* tetragonal Ni3Pt intermetallic (I4/mmm, no. 139): MACE-MPA-0 (machine-learned potential) atomic volume 12.2 Å3/atom
* RbCN (R3m): r2SCAN meta-GGA ΔH_f -0.41 eV/atom; vs measured: RbCN (Fm-3m): formation enthalpy = -117 kJ/mol, or -0.404 eV/atom (298.15 K)
* orthorhombic Hf4PdCu intermetallic (Cmmm, no. 65): MACE-MPA-0 (machine-learned potential) atomic volume 19.2 Å3/atom
* monoclinic ordered Cu3Si0.5Ge0.5 (P21/m, no. 11), superlattice with 2/2 periodicity: SG4 (remark: doubtful: differences from other cells or methods may come from unequal k-meshes, smearings or other settings) N(E) within ~0.4 eV of E_F 0.280 states/eV per atom
* hexagonal HfZrCS (P-6m2, no. 187): DFT (PBEsol) ΔH_f -1.48 eV/atom
* tetragonal SrMgCoGa2 intermetallic (P4/mmm, no. 123): DFT (PBEsol) bulk modulus K 66 GPa
* CsNaZn2As2 (P4mm): HSE06 hybrid DFT density ρ 4.526 g/cc, avg. NN distance r_NN 2.826 Å, lattice parameter a 4.251 Å, c 8.861 Å, average distance from As to its 4 nearest neighbors 2.609 Å
* tetragonal TiV3 intermetallic (P4/nmm, no. 129): HISS (remark: doubtful: it relaxed to a cell whose proportions differ from the given one's by over 8%) theoretical energy gap 0.00 eV
* orthorhombic ordered Si0.5Ge0.5O2 (P2221, no. 17), superlattice with 4/4 periodicity: DFT (PBEsol) electron effective mass m* 0.81 m0
* orthorhombic ordered CsAuTe0.5Se0.5 (Amm2, no. 38), superlattice with 1/1 periodicity: PET-OMAD-S (machine-learned potential) highest Γ-point phonon frequency of the simulation cell 224.2 cm⁻¹
* orthorhombic LiIr2Sn2 intermetallic (Pmmn, no. 59): MACE-MPA-0 (machine-learned potential) bulk modulus K 110 GPa
* Ni2SnTe2 (nickel tin telluride), isolated sheet: r2SCAN+D3(BJ) N(E) within ~0.2 eV of E_F 0.501 states/eV per atom
* monoclinic Cs2AuCuSe2 (cesium gold copper selenide) (C2/m, no. 12): HSE06 hybrid DFT lattice parameter a 15.76 Å, cell parameter along the b axis 5.501 Å, c 5.467 Å, density ρ 4.797 g/cc, avg. NN distance r_NN 2.774 Å, conventional-cell β 90.82 degrees
* rhombohedral Sc3InS6 (scandium indium sulfide) (R3, no. 146): MGGAC reciprocal of the direction-averaged inverse hole effective mass 0.586 m0
* orthorhombic W2B3 (tungsten boride) (Cmcm, no. 63): DFT (PBEsol) atomic volume 9.3 Å3/atom
* rhombohedral ZnSnTe2 (zinc tin telluride) (R-3m, no. 166), superlattice with 2/2 periodicity: r2SCAN meta-GGA ΔH_f -0.23 eV/atom